First-principles data

SrTiIrAl (space group F-43m)
functional: HSE06
volume per atom: 18.0 Å³/atom

NaBaOH (space group P4/nmm)
functional: HLE16
calculated minimum vertical band gap: 3.400 eV

C6H4ClNO2 (space group P1), at 4 GPa
functional: HSE06+D3(BJ)
remark: without LO-TO splitting
maximum zone-center phonon frequency (no LO-TO splitting): 3276 cm-1

NbGeC2 (space group P3m1), -1% biaxial strain in the (0001) plane
functional: rev-vdW-DF2
electronic density of states near the Fermi level (within about 0.4 eV): 0.336 states/eV per atom

HfPt2S2Se4 (space group P3m1)
functional: HSE06+D3
volume per atom: 21.9 Å³/atom

Ga3B3As4Bi2 (space group P3m1), on the lattice of Ga3B3As4Sb2
functional: TASK
electronic density of states near the Fermi level (within about 0.4 eV): 0.106 states/eV per atom

ScPtAlGe (space group Cmcm)
functional: r²SCAN
remark: doubtful: it relaxed to a cell whose proportions differ from the given one's by over 8%
electronic density of states near the Fermi level (within about 0.2 eV): 0.337 states/eV per atom

Au4In3Sn3Sb2 (space group R3m), +0.5% biaxial strain in the (0001) plane
functional: PBEsol
electronic density of states near the Fermi level (within about 0.4 eV): 0.432 states/eV per atom
strain energy per atom: 0.186 meV/atom
mean in-plane normal stress in the tension-positive convention: 0.140 GPa